According to GGA-PBEsol, Y₂ZnGeO₆ (space group No. 148) (remark: doubtful) has a hole mass (harmonic mean over directions) of 1.708 m_e.
According to r²SCAN, Hf₂ZrRu₃Fe₃Si₃ (space group No. 44) has a hole mass (harmonic mean over directions) of 0.261 m_e, a highest zone-centre vibration of the computed cell of 340.4 cm⁻¹ and an energy of mixing from ZrRuFeSi and HfRuFeSi in the F-43m structure of -0.071 meV/atom.
According to GGA-PBEsol, SiGe₃C₆ (space group No. 8) (remark: doubtful: the gap is so narrow that the bands may be inverted) has a hole mass (harmonic mean over directions) of 0.285 m_e.
At the r2SCAN+D3(BJ)-ATM level, KNaMgSiS₄ (space group No. 23) shows a hole mass (harmonic mean over directions) of 1.201 m_e and a highest zone-centre vibration of the computed cell of 520.9 cm⁻¹.
According to HLE17, SrAgPO4 (space group I-4) (remark: doubtful) has a hole mass (harmonic mean over directions) of 8.639 m_e.
At the rVV10 level, SrPb3O4 (space group Pm) (remark: doubtful) shows a hole mass (harmonic mean over directions) of 0.673 m_e.
At the r²SCAN level, Tl2LiYI6 (space group Fm-3m) (remark: doubtful) shows a hole mass (harmonic mean over directions) of 0.976 m_e.
At the GGA-PBEsol level, barium thioaluminate (BaAl₂S₄) (space group No. 40) (remark: doubtful) shows a hole mass (harmonic mean over directions) of 0.800 m_e.
According to WC, Rb₂NaAuO (space group No. 123) (remark: doubtful) has a hole mass (harmonic mean over directions) of 1.438 m_e.
According to r²SCAN, LiBa₂AgP₂ (space group No. 187) has a hole mass (harmonic mean over directions) of 0.190 m_e.
According to SCAN+rVV10, LiTiNO (space group No. 59) (remark: doubtful: the cell isn't fully relaxed) has a hole mass (harmonic mean over directions) of 0.372 m_e.
At the GGA-PBEsol level, FrCsPtH₂ (space group No. 63) (remark: doubtful) shows a hole mass (harmonic mean over directions) of 1.006 m_e.
At the WC level, MgSnP2O8 (space group C2/m) (remark: doubtful) shows a hole mass (harmonic mean over directions) of 1.998 m_e.
According to r2SCAN+D3(BJ), SrCaS6 (space group P-4) has a hole mass (harmonic mean over directions) of 1.301 m_e, a highest zone-centre vibration of the computed cell of 468.5 cm⁻¹ and an energy of mixing from SrS3 and CaS3 in the P-421m structure of 1.714 meV/atom.
At the HSE level, LaAgTe₂ (space group No. 113) shows a hole mass (harmonic mean over directions) of 0.502 m_e.
At the DFT-LDA level, Ca₃GaAsO₃ (space group No. 194) shows a hole mass (harmonic mean over directions) of 0.549 m_e.